DFT results

## Cs2CuPuI6 in C2/m, no. 12
r2SCAN+rVV10 results
formation energy from the elements: -1.3 eV atom⁻¹

## TlEuMo2O8 in P4/nnc, no. 126
r2SCAN results
formation energy from the elements: -2.3 eV atom⁻¹

## Ti8Bi9 in P4/nmm, no. 129
r2SCAN results
formation energy from the elements: -0.2 eV atom⁻¹

## Fe2Al9 in P21/c, no. 14
r2SCAN results
formation energy from the elements: -0.1 eV atom⁻¹